First-principles data

r²SCAN+rVV10 predicts that LaRuSb3 (Pbcm, #57) has a mean La Bader volume of 22.7 Å³, a mean Ru Bader volume of 18.2 Å³ and a mean Sb Bader volume of 27.8 Å³.
r2SCAN gives Y5Pd2Ga4 (Pbam, #55) a mean Y Bader volume of 16.5 Å³, a mean Pd Bader volume of 24.6 Å³ and a mean Ga Bader volume of 27.6 Å³.
r2SCAN predicts that La2PuTaN5 (Cmc21, #36) has a mean La Bader volume of 19.0 Å³, a mean Pu Bader volume of 16.4 Å³, a mean Ta Bader volume of 11.5 Å³ and a mean N Bader volume of 14.6 Å³.
r²SCAN+rVV10 gives HgCdBr4 (P-4m2) a mean Hg Bader volume of 25.9 Å³, a mean Cd Bader volume of 21.1 Å³ and a mean Br Bader volume of 37.0 Å³.